Calculated properties

According to PBEsol + non-self-consistent spin-orbit coupling on rescaled r2SCAN geometries, a suspended (110)-oriented film, 1.74 nm in thickness, of Ag (space group Fm-3m) (12 ML, T = 300 K, I ∥ [1-10]) (remark: not checked against measurements) has a ballistic conductance per width (Fermi level shifted by -0.2 eV) of 20.5 G₀/nm, a ballistic conductance per width (Fermi level shifted by -0.1 eV) of 21.0 G₀/nm, a ballistic conductance per width (Fermi level shifted by +0.1 eV) of 21.5 G₀/nm and a ballistic conductance per width (Fermi level shifted by +0.2 eV) of 21.2 G₀/nm.
At the DFT-HSE06 level, N_i in ZnGaInO4 (space group P2/m) (Ga and Zn ordered in rows, charge +2, spin 1/2, about Cs symmetry, nucleus: O with 1 N at 1.33 Å, 1 Ga at 2.09 Å and 2 In at 2.37 to 2.39 Å, 1.33 Å from the atom with the most spin) shows a net p spin on the atom (in its PAW sphere) of 0.126 electrons.
According to transition-state theory with Eckart tunneling on CCSD(T)//ωB97X-D3(BJ), the formation of RhHClI(CO) from RhCl(CO) and HI by gas-phase oxidative addition (remark: the same calculation in ωB97M-V missed its lab check on rates; needs a change of spin, so may be far slower; overstated, as the saddle lies below the reactants; may be far slower at low pressure; its basis overbinds saddles with such heavy atoms, so the barrier is probably too low) has a log10 of the rate constant in cm³ molecule⁻¹ s⁻¹ (100 °C, singlet path, high-pressure limit) of -9.6, a log10 of the rate constant in cm³ molecule⁻¹ s⁻¹ (200 °C, singlet path, high-pressure limit) of -9.5, a log10 of the rate constant in cm³ molecule⁻¹ s⁻¹ (300 °C, singlet path, high-pressure limit) of -9.5 and a log10 of the rate constant in cm³ molecule⁻¹ s⁻¹ (400 °C, singlet path, high-pressure limit) of -9.5.
At the r2SCAN-D4//PBE0-D3(BJ) level, the gas-phase reaction GeMe3(iPr) → GeHMe3 + propene (remark: not checked against measurements) shows an activation enthalpy at 298 K (one step) of 373.2 kJ/mol.
According to HSE06 on r2SCAN geometries, an In atom (bonded to 5 O; to 6 O without the defect; 2.23 Å from the defect) at an O vacancy (charge +2; the missing O was bonded to 2 In and 2 Ga; nearest metals In at 2.2 Å, In at 2.5 Å, Ga at 2.5 Å, Ga at 2.6 Å and In at 3.0 Å) in amorphous In-Ga-Zn oxide (In:Ga:Zn = 2:1:1) (remark: such values missed their lab check, which had only other elements; a learned potential made the glass; includes a lasting rearrangement of the glass) has a quadrupole coupling C_Q of ¹¹⁵In of 269 MHz.
At the r2SCAN on HSE06 geometries level, P_Si-V_Si in zinc-blende Si0.5Ge0.5 (space group F-43m) (an ordered alloy, charge 0, spin 1/2, about C1 symmetry, nucleus: Si with 4 Ge at 2.39 to 2.42 Å, 5.91 Å from the atom with the most spin) (remark: the ground state is unsure) shows a net spin on the atom (in its Voronoi cell) of 0.031 electrons.
At the rev-vdW-DF2 level, an adsorbed nickel cluster of 3 atoms on clean α-Al2O3(0001) (lowest-energy geometry found, no chemical reaction with the support) (remark: the same calculation in r2SCAN+rVV10 missed its lab check; the flat form isn't level) shows a binding energy per atom against isolated adatoms (positive if bound) of 1.17 eV, an energy to detach one atom as an isolated adatom of 1.55 eV and an energy per atom relative to the bulk metal of 1.94 eV.
At the DFT-HSE06 level, an O vacancy near the interface of HfO2/SiO2 on Si(001) (2.6 Å into the amorphous SiO2 from interface 3, the second interface of SiO2 with HfO2, at a site bonded to 1 Hf + 1 Si) (remark: one site in one model; this method missed its lab check) shows an effective correlation energy U (charge +1) of 0.00 eV.
At the HSE06 on r2SCAN+rVV10 geometries level, antipolar orthorhombic (Pbca) Hf0.5Zr0.5O2 with Ti on 37.5% of the cation sites (stress-free, one quasi-random Ti12Hf10Zr10O64 cell) (remark: not checked against measurements) shows an energy relative to the monoclinic phase of 104.3 meV per formula unit.
At the RPBE//rev-vdW-DF2 level, CNH(ads) on Co(0001) (remark: the same calculation in rev-vdW-DF2 missed its lab check) shows a formation energy (against CH4(g), NH3(g) and H2(g)) of 2.41 eV.
At the DFT-r2SCAN level, As_N in wurtzite GaN (charge 0, atom: Ga with 3 N at 1.94 Å and 1 As at 2.25 Å, 2.3 Å from the defect) shows a Bader charge of Ga (ground state) of 1.41 e and a change in the Bader charge of Ga (from the perfect crystal) of -0.20 e.
According to r2SCAN+rVV10, the band of the bend of GeH bonded to Ge and two Si (4 modes per cell) at the reacting site after the step H* + H* → H2(g) (with one atom from each of two neighbouring top atoms that aren't dimerised (GeH-H and GeH-H); each site atom also has an outer H) on H-covered Si(001)-2×1 (2.4 nm² cell) (remark: not checked against measurements; this method's intensities are noisy on Si and Ge, and weak ones by twofold or more; the product may have lower forms) has an infrared intensity (per cell, field normal to the surface) of 0.3 km/mol.
According to ωB97M-V//ωB97X-D3(BJ), the gas-phase silylation SiHCl3 + Si2H6 → SiH3SiHCl2 + SiH3Cl (remark: not checked against measurements) has an activation enthalpy at 298 K (from separated reactants, singlet path) of 241.7 kJ/mol.
At the r2SCAN+rVV10 on rescaled rev-vdW-DF2 geometries level, Ag in place of one Cu atom 1.0 Å below the Al-terminated θ-CuAl2(001) surface (remark: the same calculation in rev-vdW-DF2 missed its lab check on pure metals) shows a substitution energy (Ag taken from solid Ag, Cu returned to solid Cu) of 0.56 eV and a segregation energy (from the like site 3.5 Å deep, negative if this site is favored) of -0.41 eV.
According to ωB97X-D3(BJ), gaseous SiFBr2I⁻ (doublet, anion of: dibromofluoroiodosilane) has a Hirshfeld charge on the Si atom of 0.17 e, a Hirshfeld charge on the F atom of -0.23 e, a least positive Hirshfeld charge on one Br atom of -0.32 e, a most positive Hirshfeld charge on one Br atom of -0.24 e, a Hirshfeld charge on the I atom of -0.37 e and a Hirshfeld spin population on the Si atom of 0.41.
According to r2SCAN-D4//ωB97X-D3(BJ), the gas-phase reaction e + ScFCl2 → ScCl2 + F⁺ + 2e (remark: not checked against measurements) has a thermochemical threshold energy at 0 K of 24.36 eV.